{"formula": "reaction Ti(N(CH3)2)2CpN* + H* → Ti(N(CH3)2)CpN* + HN(CH3)2* on N/Ti-terminated TiN(100)", "xc": "optB88-vdW//rev-vdW-DF2", "remark": "this method puts whole depositions too far uphill", "ΔE of reaction with adsorbates at infinite separation [eV]": -1.04}
{"formula": "the reaction RhCl(CO)2* + O* → RhCl(CO)* + CO2* on Rh(111)", "xc": "RPBE//rev-vdW-DF2", "remark": "this method puts whole depositions too far uphill", "ΔE of reaction with adsorbates at infinite separation [eV]": -0.08}
{"formula": "amorphous HfO2 with 6.7 OH per 100 Å² of surface", "case": "reaction O-H* + Hf(NEtMe)4 → O-Hf(NEtMe)3* + HNEtMe (Hf(NEtMe)4 = tetrakis(ethylmethylamido)hafnium) at a full inhibitor layer of acetic acid (bound by AcOH + OH* → C2H3O2* + H2O; 6.7 per nm²), less one molecule per cell,, 1.19 nm² supercell", "xc": "ωB97M-V//r²SCAN+rVV10", "remark": "not checked against measurements; a surface atom is drawn up, over an unknown barrier; one patch of a glass that a learned potential made; the separated products may be too high", "ΔE, separated reactants → separated products [eV]": -1.10}
{"formula": "the reaction AlHCl* → AlH* + Cl* on Mo(110)", "xc": "optB88-vdW//rev-vdW-DF2", "remark": "this method puts whole depositions too far uphill", "ΔE of reaction with adsorbates at infinite separation [eV]": -0.12}
{"formula": "the reaction TiBr4* + Al* → TiBr3* + AlBr* on Al-terminated γ-TiAl(110)", "xc": "optB88-vdW//rev-vdW-DF2", "remark": "this method puts whole depositions too far uphill", "ΔE of reaction with adsorbates at infinite separation [eV]": -0.52}
{"formula": "methylated amorphous SiO2 (a model of SiOCH), with 2.8 Si-CH3 and 1.4 OH per nm²", "case": "reaction [C4H10O3Si]H* + RuO4 → [C4H10O3Si]ORuO2(OH)* at a full inhibitor layer of butyltrihydroxysilane (bound by Si(nBu)(OH)3 → SiC4H11O3* + H*; 2.8 per nm²), 1.45 nm² cell", "xc": "r²SCAN+rVV10", "remark": "not checked against measurements; one patch of a glass that a learned potential made; the slab may have a lower form", "ΔE_r for forming the adsorbed products from the non-interacting reactants [eV]": -1.06}
{"formula": "elementary step Ta(CH3CH(CH2)CH3)I4* → Ta(CH3C(CH2)CH3)I4* + H* over Al3Ta(110) with Al termination", "xc": "RPBE//rev-vdW-DF2", "remark": "this method puts whole depositions too far uphill", "ΔE of reaction with adsorbates at infinite separation [eV]": 0.82}
{"formula": "reaction TiBr* + H* → Ti* + HBr* on Si-terminated TiSi(210) (axes b < c < a)", "xc": "optB88-vdW//rev-vdW-DF2", "remark": "this method puts whole depositions too far uphill", "ΔE of reaction with adsorbates at infinite separation [eV]": 2.33}
{"formula": "a-Si3N4 with 4.3 NH2/nm² and 4.3 NH/nm²", "case": "reaction [C4H10N]H* + Ru(EtCp)2 → [C4H10N]Ru(EtCp)* + EtCpH (Ru(EtCp)2 = bis(ethylcyclopentadienyl)ruthenium) at a full inhibitor layer of butylamine (bound by BuNH2 → C4H11N*; 1.7 per nm²), 1.16 nm² supercell", "xc": "r²SCAN+rVV10", "remark": "not checked against measurements; its edge-sharing tetrahedra may be unusually reactive; one patch of a glass that a learned potential made; other bonds change too; the slab has a lower form", "ΔE, separated reactants → separated products [eV]": 0.99}
{"formula": "Ru (0001), bare", "case": "reaction Ru(PhEt)(Et-chd) → Ru(PhEt)* + Et-chd* (Ru(PhEt)(Et-chd) = (1-ethyl-1,4-cyclohexadiene)(ethylbenzene)ruthenium) at a full inhibitor layer of aniline (bound by aniline → C6H6N* + ½ H2; 1.9 per nm²), less one molecule per cell,, 1.57 nm² supercell", "xc": "rev-vdW-DF2//r²SCAN+rVV10", "remark": "not checked against measurements", "ΔE_r for forming the adsorbed products from the non-interacting reactants [eV]": -2.40}
{"formula": "CN(a) → C(a) + N(a) over the Al/Rh-terminated RhAl(110) facet", "xc": "r²SCAN+rVV10//rev-vdW-DF2", "remark": "not checked against measurements", "ΔE of reaction with adsorbates at infinite separation [eV]": 1.54}
{"formula": "amorphous WO3 with 4.1 OH per nm² (a model of tungsten's native oxide)", "case": "reaction [C2H3O2]* + HfCl4 → Cl* + [C2H3O2]HfCl3 at a full inhibitor layer of acetic acid (bound by AcOH + OH* → C2H3O2* + H2O; 3.4 per nm²), less one molecule per cell,, 1.46 nm² cell", "xc": "HSE06-D3(BJ)//r²SCAN+rVV10", "remark": "not checked against measurements; one patch of a glass that a learned potential made", "ΔE, separated reactants → separated products [eV]": -0.29}
{"formula": "amorphous organosilicate dielectric (SiCOH) containing one -CH3 group per silicon atom (simulated as Si22C22O33H66)", "case": "reaction Si-CH3 + H2O → Si-OH + CH4 of one molecule with one Si-CH3 bond, on average for 3 bonds taken as representative", "xc": "rev-vdW-DF2 on r²SCAN+rVV10 geometries", "remark": "the same calculation in r2SCAN+rVV10 missed its lab check on reaction energies; the glass is a bond-switching model", "ΔE_rxn (vs. free molecule + empty glass, by-product removed to the gas phase, negative = favourable) [eV]": -1.10}
{"formula": "W (110), bare", "case": "reaction [C3H8N]* + HfCp(NMe2)3 → NMe2* + [C3H8N]Hf(C5H5)(NMe2)2* (HfCp(NMe2)3 = (cyclopentadienyl)tris(dimethylamido)hafnium) at a full inhibitor layer of trimethylamine (bound by NMe3 → C3H8N* + ½ H2; 3.4 per nm²), less one molecule per cell,, 1.48 nm² supercell", "xc": "optB88-vdW//r²SCAN+rVV10", "remark": "not checked against measurements; a product has no bond to the surface, and might desorb", "ΔE_r for forming the adsorbed products from the non-interacting reactants [eV]": -0.16}
{"formula": "the reaction C2* → 2 C* on Si-terminated hexagonal MoSi2(10-11)", "xc": "rev-vdW-DF2", "remark": "not checked against measurements", "ΔE of reaction with adsorbates at infinite separation [eV]": -0.60}
{"formula": "SiHCl* → SiCl* + H* on the Si-terminated CoSi2(111) surface", "xc": "r²SCAN+rVV10//rev-vdW-DF2", "remark": "not checked against measurements", "ΔE of reaction with adsorbates at infinite separation [eV]": -0.38}
{"formula": "SiH3I* → SiH2I* + H* on the Si-terminated NiSi2(111) surface", "xc": "RPBE//rev-vdW-DF2", "remark": "not checked against measurements", "ΔE of reaction with adsorbates at infinite separation [eV]": -0.70}
{"formula": "Si(100)-(2×1):NH2,H (one pair per dimer, NH2 confined to one side of the dimer row)", "case": "reaction Si-H* + aniline → Si-NHPh* + H2, 1.18 nm² supercell", "xc": "optB88-vdW//r²SCAN+rVV10", "remark": "not checked against measurements", "ΔE_r for forming the adsorbed products from the non-interacting reactants [eV]": -0.70, "ΔE, separated reactants → separated products [eV]": -0.65, "gaseous product desorption energy [eV]": 0.06}
{"formula": "the reaction CH3CH(CH3)NC(CH3)(O)NCH(CH3)CH3* + O* → CH3CH(CH3)NC(CH3)(O)NC(CH3)CH3* + OH* on Co(0001)", "xc": "rev-vdW-DF2", "remark": "not checked against measurements", "ΔE of reaction with adsorbates at infinite separation [eV]": 0.05}
{"formula": "surface reaction CH3CH2CH2CH2_ads → CH3CH2CHCH2_ads + H_ads on single-crystal Ir(111)", "xc": "RPBE//rev-vdW-DF2", "remark": "not checked against measurements", "ΔE of reaction with adsorbates at infinite separation [eV]": -0.20}
{"formula": "reaction CH3N* → CH3* + N* on Si-terminated ZrSi2(021) (axes c < a < b)", "xc": "RPBE//rev-vdW-DF2", "remark": "not checked against measurements", "ΔE of reaction with adsorbates at infinite separation [eV]": -0.55}
{"formula": "the reaction CH3CH2CH2* → CH3CH2CH* + H* on Ni/Si-terminated NiSi(010) (axes b < a < c)", "xc": "RPBE//rev-vdW-DF2", "remark": "not checked against measurements", "ΔE of reaction with adsorbates at infinite separation [eV]": 0.00}
{"formula": "SiH3N(CH3)2(ads) → N(CH3)2(ads) + SiH3(ads) on C49-TiSi2(021) (Si termination, a < c < b)", "xc": "r²SCAN+rVV10//rev-vdW-DF2", "remark": "not checked against measurements; the surface itself rearranges", "ΔE of reaction with adsorbates at infinite separation [eV]": -0.71}
{"formula": "amorphous Ta2O5 (4.7 OH/nm²) after dissociative adsorption of MoCl5 to MoCl4* and Cl* (one surface O transferred to Mo in the relaxed product)", "case": "reaction MoOCl4* + H2 → MoHCl4(OH)*, 1.27 nm² supercell", "xc": "HSE06-D3(BJ)//r²SCAN+rVV10", "remark": "not checked against measurements; one patch of a glass that a learned potential made; the precursor's own reaction is doubtful; the reference surface relaxed to a lower form; the slab has a lower form", "ΔE_r for forming the adsorbed products from the non-interacting reactants [eV]": 0.75}